Calculated properties

H_i defect in amorphous In-Sn oxide, cation ratio In:Sn = 1:1, mean over sites
functional: DD-PBE0
remark: a learned potential made the glass; not checked against measurements; some of its traps are shallow in r2SCAN, and may ionise in a larger cell
ΔE(hydride → OH beside 2 trapped e⁻, q = -1): -1.14 eV

wurtzite GaN (P6_3mc), complex formed by Sn incorporated on the Ga sublattice and a H interstitial, charge +1, spin 1/2, about Cs symmetry
functional: r2SCAN on HSE06 geometries
remark: this charge is never the stable one
total spin-up minus spin-down population of the Ga atoms: 0.05 electrons
total spin-up minus spin-down population of the H atoms: 0.06 electrons
total spin-up minus spin-down population of the N atoms: 0.51 electrons
total spin-up minus spin-down population of the Sn atoms: 0.39 electrons

the aqueous equilibrium [Cr(C6H5O7)(H2O)3] ⇌ [Cr(C6H5O7)(OH)(H2O)2]⁻ + H⁺, ligand, in any protonation state: citrate
functional: PBE0-D3(BJ)/SMD//B3LYP-D4 with 12 explicit outer waters
remark: the same calculation in ωB97M-V/SMD missed its lab check; the method's mean absolute error on like measurements is 2.2 log units
pK_a at 25 °C: 6.8

amorphous Ga-Zn-O with Ga:Zn = 5:1, O atom (bonded to 2 Ga and 1 Zn; 2.79 Å from the defect) at an O vacancy with one H 2.1 Å away (charge -1; as H on metal; the missing O was bonded to 3 Ga; the metals nearest to the vacant site are Ga at 1.5 Å, Ga at 1.7 Å, Ga at 2.5 Å, Ga at 3.5 Å and Zn at 3.5 Å)
functional: DFT (r2SCAN)
remark: not checked against measurements; a learned potential made the glass; metals trap two of the electrons; without the cell's charged background, about 0.2 eV higher per unit of positive charge; with the core hole its sign may differ
initial-state oxygen 1s core-electron binding energy minus its mean value in the film without defects: -0.44 eV
initial-state O 1s core-level binding energy shift relative to the same atom in the defect-free structure: -0.33 eV

β-Si3N4(0001) termination carrying 6.0 OH + 6.0 NH per nm², Si atom (bonded to 3 Cl and Si, and to O of the surface) of intact adsorbed Si2Cl6, coverage 0.67 per nm²
functional: r2SCAN on r2SCAN+rVV10 geometries
remark: the surface is metastable, as it has a lower form; partly dissociated, with a bond stretched by over 18%; a bond of the surface opens
ground-state q_Bader(Si): 2.23 e
final-state Bader charge of Si, including the core-hole charge: 1.55 e
Bader electrons gained by the adsorbate upon core-hole creation (overestimates the charge transfer): 0.23

orthorhombic Ni2Si (Pnma), complex formed by an O interstitial and a Si vacancy
functional: RPBE + defect scattering theory
remark: not checked against measurements
Δρ0,avg/c in the dilute limit: 35.5 μΩ cm per at.%

(101) surface of α-cristobalite SiO2 with 4.9 Q³ silanols per nm², reaction La-O-H* + TiCl4 → La-O-TiCl3* + HCl (next cycle's ligand exchange; following O-H* + LaCp3 → O-La(C5H5)2* + CpH and then O-La(C5H5)2* + H2O → O-La(C5H5)(OH)* + CpH and then O-La(C5H5)(OH)* + H2O → O-La(OH)2* + CpH; the grafted La is bonded to two O and two OH of the surface), 1.63 nm² cell
functional: rev-vdW-DF2//r2SCAN+rVV10
remark: not checked against measurements; the starting surface has a lower form
binding energy of the reactant to the surface (negative if bound): -1.68 eV
E_rxn (non-interacting reactants to non-interacting products): -0.91 eV
energy of reaction ΔEr at the most favourable site studied (reactants and products both separated): -0.93 eV
energy change on going from infinitely separated reactants to surface-bound products, before any desorb: -1.22 eV
energy of desorption of the volatile reaction product: 0.31 eV

thermal ALD of NiAl on Al-terminated NiAl(100) using Ni(CO)4 and then AlH(CH3)2, doses: 10 Pa for 2 s then 100 Pa for 10 s, with 5 s purges
functional: a mean-field microkinetic model on RPBE//rev-vdW-DF2 (worse than guessing on published processes)
remark: this model missed its lab check; growth from the precursor alone may be false; the model has no sink for the precursor's carbon, so any that stays limits growth; saturation is unsure, as dense layers rebuild the surface; the cycles deposit an excess of the co-reactant's metal, with solid C favoured; the co-reactant alone keeps depositing its own metal; the precursor alone deposits more if its residues can form a compound
net Al GPC at 300 °C: 6200 atoms/nm²
net Ni GPC at 300 °C: 0.00 atoms/nm²

amorphous InGaZnO4 with a low mass density of 4.75 g cm⁻³, Zn atom (bonded to 4 O; 3.27 Å from the defect) at an O vacancy with one H 4.3 Å away (charge +1; as H on metal; the missing O was bonded to 2 In and 1 Ga; the metals nearest to the vacant site are Ga at 1.9 Å, In at 2.4 Å, In at 2.9 Å, Zn at 3.3 Å and Zn at 4.0 Å)
functional: DFT (r2SCAN)
remark: such values missed their lab check; a learned potential made the glass
⁶⁷Zn C_Q: 42.6 MHz
quadrupole asymmetry parameter η: 0.41

(001)-oriented polar orthorhombic Hf0.5Zr0.5O2 (space group Pca2_1) between short-circuited oxygen-terminated IrO2(100) electrodes, 8 cation planes thick, ordered alloy, rutile IrO2 strained to fit the film, abrupt single-domain model, polarization counted from cubic fluorite, with 1/2 O added and 1/2 H added for each outermost cation at its top interface, polarized toward the top interface
functional: r2SCAN+rVV10
remark: not checked against measurements; sensitive to spin
mid-film electric displacement: 55.5 μC cm⁻²

a-InGaZnO (In:Ga:Zn = 1:4:1), O atom (bonded to 1 In, 1 Ga and 1 Zn; 3.69 Å from the defect) at interstitial H (charge +1; as a hydroxyl; nearest metals Ga at 2.3 Å, In at 2.5 Å, In at 2.5 Å, Ga at 2.6 Å and Ga at 2.8 Å)
functional: HSE06 on r2SCAN geometries
remark: such values missed their lab check; a learned potential made the glass
C_Q(¹⁷O): 5.03 MHz

monoclinic Ga2O3, Nb incorporated on the Ga sublattice, on the Ga site with 6 O neighbours at a mean 2.00 Å, net spin 0 μB at charge +2 and 1 μB at charge +1
functional: DFT (r2SCAN)
remark: from an extrapolated curve; such barriers missed their lab check, and real ones can be far lower
classical barrier for electron capture at charge state +2 (configuration-coordinate diagram): 0.02 eV
Marcus barrier for conduction-band electron capture by the +2 charge state: 0.02 eV